Simulation summary

Q: What does r²SCAN+rVV10 give for glassy Ge10Se90 (remark: a learned potential made the glass; this method failed its lab check; its conductivities tend to be low)?
A: The κAF at 600 K is 0.131 W m⁻¹ K⁻¹.

Q: What does r²SCAN+rVV10 give for glassy Si0.84Mg0.16O0.754N0.724 (remark: a learned potential made the glass; this method failed its lab check; its conductivities tend to be low)?
A: The κAF at 100 K is 0.476 W m⁻¹ K⁻¹, the κAF at 150 K is 0.734 W m⁻¹ K⁻¹, the κAF at 200 K is 0.926 W m⁻¹ K⁻¹, the κAF at 250 K is 1.07 W m⁻¹ K⁻¹, the κAF at 400 K is 1.32 W m⁻¹ K⁻¹ and the κAF at 500 K is 1.41 W m⁻¹ K⁻¹.

Q: What does r²SCAN+rVV10 give for amorphous Ti59Ba41 oxide (remark: a learned potential made the glass; this method failed its lab check; its conductivities tend to be low)?
A: The κAF at 600 K is 0.701 W m⁻¹ K⁻¹.

Task: estimate the r²SCAN+rVV10 result for amorphous Hf31La24Sr24Al21 oxide (remark: a learned potential made the glass; this method failed its lab check; its conductivities tend to be low).
Answer: κAF at 100 K 0.375 W m⁻¹ K⁻¹, κAF at 150 K 0.496 W m⁻¹ K⁻¹, κAF at 200 K 0.582 W m⁻¹ K⁻¹, κAF at 250 K 0.641 W m⁻¹ K⁻¹, κAF at 400 K 0.735 W m⁻¹ K⁻¹ and κAF at 500 K 0.763 W m⁻¹ K⁻¹

Q: What does r²SCAN+rVV10 give for glassy 40.9ZnO-13.6In2O3-25SnO2-20.5MgO (mol%) (remark: a learned potential made the glass; this method failed its lab check; its conductivities tend to be low)?
A: The κAF at 100 K is 0.432 W m⁻¹ K⁻¹, the κAF at 150 K is 0.572 W m⁻¹ K⁻¹, the κAF at 200 K is 0.670 W m⁻¹ K⁻¹, the κAF at 250 K is 0.737 W m⁻¹ K⁻¹, the κAF at 400 K is 0.840 W m⁻¹ K⁻¹ and the κAF at 500 K is 0.871 W m⁻¹ K⁻¹.

Q: What does r²SCAN+rVV10 give for glassy Ge47Te36Se17 (remark: a learned potential made the glass; this method failed its lab check; its conductivities tend to be low)?
A: The κAF at 100 K is 0.151 W m⁻¹ K⁻¹, the κAF at 150 K is 0.159 W m⁻¹ K⁻¹, the κAF at 200 K is 0.162 W m⁻¹ K⁻¹, the κAF at 250 K is 0.164 W m⁻¹ K⁻¹, the κAF at 400 K is 0.166 W m⁻¹ K⁻¹ and the κAF at 500 K is 0.166 W m⁻¹ K⁻¹.

Task: estimate the r²SCAN+rVV10 result for amorphous Hf95Si5 oxide (remark: a learned potential made the glass; this method failed its lab check; its conductivities tend to be low).
Answer: κAF at 100 K 0.405 W m⁻¹ K⁻¹, κAF at 150 K 0.555 W m⁻¹ K⁻¹, κAF at 200 K 0.669 W m⁻¹ K⁻¹, κAF at 250 K 0.753 W m⁻¹ K⁻¹, κAF at 400 K 0.890 W m⁻¹ K⁻¹ and κAF at 500 K 0.933 W m⁻¹ K⁻¹

Task: estimate the r²SCAN+rVV10 result for glassy 88Ta2O5-12La2O3 (mol%) (remark: a learned potential made the glass; this method failed its lab check; its conductivities tend to be low).
Answer: κAF at 100 K 0.352 W m⁻¹ K⁻¹, κAF at 150 K 0.466 W m⁻¹ K⁻¹, κAF at 200 K 0.547 W m⁻¹ K⁻¹, κAF at 250 K 0.606 W m⁻¹ K⁻¹, κAF at 400 K 0.707 W m⁻¹ K⁻¹ and κAF at 500 K 0.740 W m⁻¹ K⁻¹

Task: estimate the r²SCAN+rVV10 result for glassy Si0.91Mg0.09O0.588N0.882 (remark: a learned potential made the glass; this method failed its lab check; its conductivities tend to be low).
Answer: κAF at 600 K 1.50 W m⁻¹ K⁻¹

Q: What does r²SCAN+rVV10 give for glassy 65.6SiO2-31.8GeO2-2.6P2O5 (mol%) (remark: a learned potential made the glass; the cells have voids; this method failed its lab check; its conductivities tend to be low)?
A: The κAF at 100 K is 0.423 W m⁻¹ K⁻¹, the κAF at 150 K is 0.555 W m⁻¹ K⁻¹, the κAF at 200 K is 0.639 W m⁻¹ K⁻¹, the κAF at 250 K is 0.698 W m⁻¹ K⁻¹, the κAF at 400 K is 0.802 W m⁻¹ K⁻¹ and the κAF at 500 K is 0.840 W m⁻¹ K⁻¹.

Q: What does r²SCAN+rVV10 give for glassy Si71H19O10 (2.207 g/cc) (remark: a learned potential made the glass; this method failed its lab check; its conductivities tend to be low)?
A: The κAF at 100 K is 0.368 W m⁻¹ K⁻¹, the κAF at 150 K is 0.475 W m⁻¹ K⁻¹, the κAF at 200 K is 0.538 W m⁻¹ K⁻¹, the κAF at 250 K is 0.577 W m⁻¹ K⁻¹, the κAF at 400 K is 0.629 W m⁻¹ K⁻¹ and the κAF at 500 K is 0.643 W m⁻¹ K⁻¹.

Task: estimate the r²SCAN+rVV10 result for amorphous Hf61Zr21La18 oxide (remark: a learned potential made the glass; this method failed its lab check; its conductivities tend to be low).
Answer: κAF at 100 K 0.406 W m⁻¹ K⁻¹, κAF at 150 K 0.557 W m⁻¹ K⁻¹, κAF at 200 K 0.670 W m⁻¹ K⁻¹, κAF at 250 K 0.749 W m⁻¹ K⁻¹, κAF at 400 K 0.875 W m⁻¹ K⁻¹ and κAF at 500 K 0.913 W m⁻¹ K⁻¹